Computed values

| crystal | space group | functional | bulk modulus [GPa] |
|---|---|---|---|
| ScRhAgIn | F-43m | r²SCAN | 126 |